r²SCAN ΔSCF on r²SCAN+rVV10 geometries run on hydroxylated m-HfO2(-111) slab with 2.3 singly coordinated and 2.3 bridge-bonded OH groups per nm² of surface, surface Hf atom (bonded to 6 O, and to N of the adsorbate; 1.5 Å below the adsorbate-free surface's top heavy atom) beside intact adsorbed trimethyl(pyrrolidino)silane, surface concentration Γ = 0.76 nm⁻² (remark: its lab check passed, but had no case like this; its calibration, in a metal, may not carry over; less sure for a transition metal in a compound) finished: Hf 4f7/2 XPS peak position on a binding-energy scale zeroed at the adsorbate-free surface's vacuum level and calibrated with one measured line = 21.54 eV